First-principles data

Cu5Sn (R32) / DFT (LDA) (remark: without LO-TO splitting) / maximum zone-center phonon frequency (no LO-TO splitting): 273 cm-1